First-principles data

When PtAg2 intermetallic (Cmcm) is calculated with rSCAN (remark: doubtful: it includes the strain energy of another functional's geometry), the formation energy from the elements is 0.00 eV per atom.